2H-tungsten(IV) selenide (space group P63/mmc), Cr atom occupying a W lattice site (CrW) by DD-RSH-CAM (remark: this method missed its lab check on levels) → PL band width W(300 K) for hole capture by the -1 state 0.16 eV
W(110) (clean surface), reaction SiH3(NiPr2) → SiH2(NiPr2)* + H* (SiH3(NiPr2) = (diisopropylamino)silane) at a full inhibitor layer of butanethiol (bound by BuSH → C4H9* + S* + ½ H2; 2.7 per nm²), cell footprint 1.48 nm², gas pressure set to 10 Pa by transition-state theory on rev-vdW-DF2//r2SCAN+rVV10 (remark: not checked against measurements; a higher saddle may lie on the way; the inhibitors move aside, over an unknown barrier; with estimated vibrations) → log10 of the site-normalized net reaction rate in s⁻¹ at 150 °C, with competing channels neglected 4.3, log10 of the site-normalized net reaction rate in s⁻¹ at 250 °C, with competing channels neglected 4.3, log10 of the site-normalized net reaction rate in s⁻¹ at 350 °C, with competing channels neglected 4.3